Computed values

We ran DFT (r2SCAN) on Cd₅Mg₂S₅Se₂ (space group R3m, No. 160) and found that its hole mass (harmonic mean over directions) is 0.521 m_e.
We ran HISS on hexagonal strontium nickelate (+3% uniaxial strain along [1-100], other dimensions held) (remark: doubtful) and found that its hole mass (harmonic mean over directions) is 1.888 m_e.
When rosiaite-type lead metaantimonate (-4.5% biaxial strain in the (0001) plane, other dimensions held) is calculated with DFT-LDA, the hole mass (harmonic mean over directions) is 0.597 m_e, the energy relative to the unstrained cell is 70.22 meV/atom and the mean in-plane stress, positive in tension is -19.25 GPa.
When gahnite (zinc aluminate) (-0.5% uniaxial strain along [110]) is calculated with DFT (r2SCAN) (remark: doubtful), the hole mass (harmonic mean over directions) is 0.938 m_e.
When Cd4GeSiO8 (space group P2/m) (+1.6% biaxial strain in the (010) plane) is calculated with rev-vdW-DF2, the hole mass (harmonic mean over directions) is 2.052 m_e, the energy relative to the unstrained cell is 5.954 meV/atom and the mean in-plane stress, positive in tension is 4.998 GPa.
When CaTiF₆ (calcium hexafluorotitanate) (space group Fm3̄m, No. 225) (+2% biaxial strain in the (001) plane, other dimensions held) is calculated with hybrid DFT (HSE06) (remark: doubtful), the hole mass (harmonic mean over directions) is 5.241 m_e.
When Mg2CdZnTe4 (space group Cm) is calculated with GLLB-SC, the hole mass (harmonic mean over directions) is 0.436 m_e.
When LuTaO₄ (lutetium tantalate) (space group Cmc2₁, No. 36) (+3% uniaxial strain along [001], other dimensions held) is calculated with DFT (PBEsol), the hole mass (harmonic mean over directions) is 2.055 m_e, the energy relative to the unstrained cell is 7.790 meV/atom and the uniaxial stress, positive in tension is 6.653 GPa.
We ran rev-vdW-DF2 on S (space group Pnnm) (remark: doubtful) and found that its hole mass (harmonic mean over directions) is 1.619 m_e.
When Ca4As2HBr (space group R-3m) is calculated with DFT (PBEsol), the hole mass (harmonic mean over directions) is 0.692 m_e, the shear modulus (Hill average) is 17.75 GPa, the Young's modulus (Hill average) is 44.89 GPa, the elastic constant C11 is 68.38 GPa and the elastic constant C12 is 27.91 GPa.
We ran rev-vdW-DF2 on ScPS4 (space group P-1) and found that its hole mass (harmonic mean over directions) is 1.196 m_e.
When orthorhombic perovskite MgTiO3 (space group Pnma) is calculated with DFT (r2SCAN), the hole mass (harmonic mean over directions) is 0.748 m_e and the median energy of the optical transitions is 6.104 eV.
We ran r2SCAN+D3(BJ) on As₂TeZn (space group R3m, No. 160) (+0.5% biaxial strain in the (0001) plane) and found that its hole mass (harmonic mean over directions) is 0.268 m_e, its energy relative to the unstrained cell is 0.395 meV/atom and its mean in-plane stress, positive in tension is 0.575 GPa.
When Cd₅Se₇Zn₂ (space group R3m, No. 160) (+1.5% biaxial strain in the (0001) plane) is calculated with DFT (r2SCAN), the hole mass (harmonic mean over directions) is 0.271 m_e, the energy relative to the unstrained cell is 3.089 meV/atom and the mean in-plane stress, positive in tension is 1.330 GPa.
When CuTeAsSe (space group R3m) is calculated with mBEEF, the hole mass (harmonic mean over directions) is 0.399 m_e.
When GeN₄SiZr (space group Imma, No. 74) is calculated with DFT (PBEsol) (remark: doubtful), the hole mass (harmonic mean over directions) is 0.711 m_e.